DFT results

LaPtI (#164)
functional: LDA
CBM effective mass: 1.16 m0

scandium arsenate (#14)
functional: GGA-PBEsol
CBM effective mass: 0.51 m0

Sc2BiAsO6 (#160)
functional: GGA-PBEsol
CBM effective mass: 0.69 m0

ScGa4AlN6 (#156)
functional: OFR2
CBM effective mass: 0.20 m0

K2RbPS4 (#121)
functional: SOGGA
CBM effective mass: 0.80 m0

Na2MgZnAs2 (#115)
functional: GGA-PBEsol
CBM effective mass: 0.03 m0

Na4Ag2PSb (#38)
functional: LDA
remark: doubtful
CBM effective mass: 0.27 m0

In2SnF4 (#139)
functional: MS0
CBM effective mass: 0.31 m0

LiYSTe (#156)
functional: HISS
CBM effective mass: 0.72 m0

In2S2Se (#9)
functional: HSE06
CBM effective mass: 0.22 m0

Rb4GaI5 (I4)
functional: HSE06
CBM effective mass: 0.63 m0

Pb2InTaO6 (P4/mmm)
functional: HLE17
remark: doubtful
CBM effective mass: 0.52 m0

Y4S4TeSe (#12)
functional: r²SCAN
CBM effective mass: 0.45 m0

Mg3Pb2HgS6 (#156)
functional: r2SCAN+rVV10
CBM effective mass: 0.77 m0

KLi2F3 (#71)
functional: r²SCAN
CBM effective mass: 0.66 m0

CsCdClBr2 (#11)
functional: WC
CBM effective mass: 0.38 m0